Calculated properties

Bi3O4Cl in P4/mmm | HSE06 | calculated direct band gap: 2.54 eV
CsMgTaO4 in P-1 | HSE06 | calculated direct band gap: 5.82 eV